Simulation summary

## low-density amorphous structure of InGaZnO₄ at 5.24 grams per cubic centimetre, O atom (bonded to 2 In and 1 Ga; 3.25 Å from the defect) at an O vacancy holding two H (charge 0; as two H on metals; the missing O was bonded to 2 Ga and 1 Zn; nearest metals Zn at 1.7 Å, Ga at 2.0 Å, Ga at 2.7 Å, Zn at 2.8 Å and Zn at 3.5 Å)
HSE06 on r²SCAN geometries results
remark: such values missed their lab check; a learned potential made the glass; includes a lasting rearrangement of the glass
quadrupole coupling C_Q of ¹⁷O: 4.79 MHz